When a shorted capacitor of tetragonal (P4mm) PbTiO3 (001) between Pt(001) electrodes (9 cation planes thick, ending in TiO2, fcc Pt strained to fit the film, abrupt single-domain model) is calculated with r²SCAN+rVV10 (remark: not checked against measurements; the film is so thin that its interfaces distort its middle; a band edge is near the Fermi level in r2SCAN+rVV10, so carriers may spill into the film), the Ez in the film (+z along the out-of-plane polarization) is -3.8 MV/cm.
We ran PBEsol on r²SCAN+rVV10 geometries on a shorted capacitor of polar (Pca21) Hf0.5Zr0.5O2 (001) between W(110) electrodes (8 cation planes thick, ordered alloy, bcc W strained to fit the film, abrupt single-domain model, polarization counted from cubic fluorite, with W in place of all the outermost cations and 1 O added for each outermost cation at its top interface, polarized toward the top interface) (remark: not checked against measurements) and found that its Ez in the film (+z along the out-of-plane polarization) is -1.0 MV/cm.
We ran LDA on r²SCAN+rVV10 geometries on a shorted capacitor of polar (Pca21) Hf0.5Zr0.5O2 (111) between Ru(0001) electrodes (6 cation planes thick, ordered alloy, at -2% biaxial strain, hcp Ru strained to fit the film, abrupt single-domain model, polarization counted from cubic fluorite) (remark: not checked against measurements) and found that its Ez in the film (+z along the out-of-plane polarization) is 1.4 MV/cm.